a BaCa$_{2}$Br$_{6}$(11-20) slab (space group #162) (11.0 Å thick film) was studied in HSEsol, where its ionization potential equals 7.8 eV.
a LiLuSTe(11-20) slab (space group #156) (6.1 Å thick film) was studied in DFT (r2SCAN), where its ionization potential equals 5.2 eV.
a BaBiS$_{2}$F(100) slab (space group #129) (10.3 Å thick film) was studied in DFT (PBEsol), where its ionization potential equals 4.5 eV.
Within HISS, a Cd$_{2}$HgZn$_{2}$Se$_{5}$(11-20) slab (space group #160) (6.3 Å thick film) is found to have an ionization potential of 6.4 eV.
Within HISS, the (10-10) surface of cesium calcium iodide (CsCaI$_{3}$) (space group #167) (10.0 Å thick film) is found to have an ionization potential of 7.1 eV.
an Y$_{2}$PdAs$_{2}$(11-20) slab (space group #186) (8.5 Å thick film) was studied in DFT (PBEsol), where its ionization potential equals 3.8 eV.
Within hybrid DFT (HSE06), an ordered Hg$_{0.6}$Zn$_{0.4}$Te(11-20) slab (space group #160) (6.7 Å thick film) is found to have an ionization potential of 5.5 eV.
a KTlCl$_{4}$(001) slab (space group #88) (11.3 Å thick film) was studied in hybrid DFT (HSE06), where its ionization potential equals 8.7 eV.
A free-standing 2D crystal of CaPS$_{3}$ (space group #148) (4 layers thick) was studied in HISS, where its ionization potential equals 7.9 eV.
Within hybrid DFT (HSE06), a slab cut parallel to the (100) plane of CsBi$_{2}$F$_{7}$ (around 7 Å in thickness, indices relative to the ordered structure's axes) is found to have an ionization potential of 7.4 eV.
A (010) film of Mg2BN2Br (about 10 Å thick) was studied in DFT (r2SCAN), where its ionization potential equals 5.4 eV.
A sheet of Mo2S3Te (space group Pmc21) (1 layer) was studied in r²SCAN+rVV10 (remark: doubtful), where its ionization potential equals 6.2 eV.
Within hybrid DFT (HSE06), a Cd$_{3}$SeTe$_{2}$(010) slab (space group #9) (13.5 Å thick film) is found to have an ionization potential of 5.9 eV.
Within DFT (PBEsol), the (0001) surface of indium(III) telluride (In$_{2}$Te$_{3}$) (space group #167) (10.0 Å thick film) is found to have an ionization potential of 5.4 eV.
A free-standing 2D crystal of ZnPS$_{3}$ (space group #2) (1 layer thick) was studied in rVV10, where its ionization potential equals 6.5 eV.
Within hybrid DFT (HSE06), a K$_{4}$OBr$_{2}$(100) slab (space group #139) (10.2 Å thick film) is found to have an ionization potential of 3.5 eV.
Within DFT (LDA), a Na$_{2}$MgSnSe$_{4}$(100) slab (space group #82) (17.2 Å thick film) is found to have an ionization potential of 5.8 eV.
S replacing I (S$_\text{I}$) in a sheet of Ca$_{2}$MnI$_{6}$ (1/24 substitution) was studied in DFT (r2SCAN) (remark: doubtful), where its ionization potential equals 6.5 eV.
A neutral H vacancy (6-fold site) in a sheet of LaH2Cl (72-atom cell) was studied in r²SCAN+D3(BJ), where its ionization potential equals 4.9 eV.
Within optPBE-vdW, the (110) surface of Pb3Sn2S3Se2 (space group I4mm) (11.8 Å film) is found to have an ionization potential of 4.6 eV.
Within r²SCAN+D3(BJ), a sheet of SnPtS2Se2 (space group Cm) (4 layers) (remark: doubtful) is found to have an ionization potential of 4.8 eV.
a TlCrVI$_{6}$(11-20) slab (space group #149) (7.1 Å thick film) was studied in HISS, where its ionization potential equals 6.6 eV.
Within HSE06@PBE, a Zn$_{2}$CdO$_{3}$(100) slab (space group #36) (10.1 Å thick film) is found to have an ionization potential of 7.7 eV.
Within DFT (r2SCAN), the (010) surface of CuInS2 (space group Pna21) (11.6 Å film) is found to have an ionization potential of 5.2 eV. In the lab, CuInS2 (I-42d) shows an ionisation energy of 5.05 eV.